Calculated properties

According to r2SCAN+D3(BJ), F3Nb2O2 (C2/c, No. 15) has an electronic density of states near the Fermi level (within about 0.4 eV) of 0.380 states/eV per atom.
At the DFT (LDA) level, a (10-10)-oriented CsMo3Te3 surface (P63/m, No. 176) (8.7 Å thin film) (remark: doubtful) shows a vacuum work function of 3.05 eV.
At the DFT-HSE06 level, neutral interstitial F in AlAs4In5Sb2 (P3m1, No. 156) (periodic cell with 36 atoms) shows a calculated ε(lowest unoccupied) − ε(highest occupied) of 0.000 eV.
According to DFT-r2SCAN, ZrMo2SiC4 (P3m1) has an electronic density of states near the Fermi level (within about 0.4 eV) of 0.353 states/eV per atom.
At the HSE03 level, a (10-11)-oriented Co2CuSn4 surface (R-3m, No. 166) (10.5 Å thin film) shows an electronic density of states near the Fermi level (within about 0.2 eV) of 0.629 states/eV per atom.
At the DFT-HSE06 level, a (100) film of LaNi2SnP (about 11 Å thick (on the ordered crystal's own axes), with Y for the outermost La) shows a vacuum work function of 4.14 eV.
According to DFT-HSE06, a substitutional F impurity at the C site in Al2CNb3 (P4132, No. 213) (site fraction 1/4) has a calculated ε(lowest unoccupied) − ε(highest occupied) of 0.000 eV.
According to DFT (LDA), SrRuIrSi2 (I-4m2) has a calculated band gap E_g of 0.00 eV.
According to DFT-HSE06, a (0 1 0)-oriented As4Ca5P4 surface (C2/m, No. 12) (6.0 Å thin film) has an average nearest-neighbor distance of 2.493 Å, a slab thickness d between the centres of the outermost atoms of 3.925 Å and a closest atom–atom distance of 2.213 Å.
At the DFT-r2SCAN level, a (1 0 0)-oriented CuGaPt4 surface (C2/m, No. 12) (5.5 Å thin film) shows an average nearest-neighbor distance of 2.597 Å, a slab thickness d between the centres of the outermost atoms of 3.380 Å and a closest atom–atom distance of 2.595 Å.
At the WC level, a (0 0 1)-oriented BiIn2Te surface (Cmcm, No. 63) (12.3 Å thin film) shows a vacuum work function of 4.03 eV.
At the DFT-PBEsol level, the (100) surface of ErSF (P4/nmm) (5.6 Å film) (remark: not the ground state) shows a net magnetization of 0.97 μ_B/atom.
At the DFT-PBEsol level, CuPt4Rh5Ru10 (Cm, No. 8) (intermediate pair) (remark: doubtful) shows an E_int of the pair (< 0 for attraction) of -0.022 eV.
At the WC level, a (1 0 1)-oriented Pt5Rh4Zn surface (P4/mmm, No. 123) (8.1 Å thin film) shows a vacuum work function of 4.73 eV.
According to SG4, the (110) surface of RhAsS (P213) (8.1 Å film) (remark: doubtful: it includes the strain energy of another functional's geometry) has an E_surf of 1.70 J/m2.
At the r2SCAN-L level, Ge substituting for Al (next to 6 Al, 2 Nb, 2 Ti and 2 W) in TiNbWAl5 (P4/mmm) (1 in 20) shows an electronic density of states near the Fermi level (within about 0.4 eV) of 0.567 states/eV per atom.
According to DFT-r2SCAN, the (010) surface of Ag3Zn3Al2 (C2/m) (6.9 Å film) has an E_surf of 0.82 J/m2.
According to rVV10, Fe3Ge3Mn2 (R-3m, No. 166) (remark: doubtful) has a net magnetization of 0.26 μ_B/atom.
At the DFT-PBEsol level, a neutral vacancy on the Nb sublattice in NbW (P4/nmm, No. 129) (32-atom cell, W-rich growth conditions) shows a defect formation enthalpy ΔH_f of 3.93 eV.
At the DFT-PBEsol level, NbO6TaV (Cm, No. 8) shows a heat of formation of -2.52 eV atom⁻¹.
At the DFT-r2SCAN level, a neutral Ni-on-Pt antisite (next to 4 Fe and 8 Pt) in Fe4Pt5Ni4 (P-1) (26-atom cell) shows an average outward movement of the atoms coordinating the defect site of -0.037 Å and a largest displacement of a host atom of 0.049 Å.
According to DFT-PBEsol, neutral Pt on the W site in PtRuW2 (I4/mmm, No. 139) (periodic cell with 32 atoms) has an electronic density of states near the Fermi level (within about 0.4 eV) of 0.536 states/eV per atom.
At the N12 level, a (1 0 0)-oriented Ge3RuSr surface (I4mm, No. 107) (13.3 Å thin film) shows a vacuum work function of 3.42 eV.
According to MACE-MPA-0 (machine-learned potential), CoCrMnSi (F-43m, No. 216) has a frequency of the lowest Γ-point optical mode (negative values denote imaginary frequencies) of 194.2 1/cm.